Formula & Space group & Case & Method & Remark & ¹¹⁹Sn isotropic hyperfine parameter [MHz] & Anisotropic part (A∥ − a)/2 of the ¹¹⁹Sn hyperfine interaction [MHz] \\
\hline
rutile SnO2 & P4_2/mnm, tetragonal & Ga replacing Sn paired with an O monovacancy (Ga_Sn–V_O), charge +2, spin 1/2, about Cs symmetry, nucleus: Sn with 6 O at 2.05 to 2.11 Å, 4.7 Å from the atom with the most spin, mean of 2 alike & r2SCAN on HSE06 geometries & the isotropic part lacks core polarization & 35.1 & -1.28 \\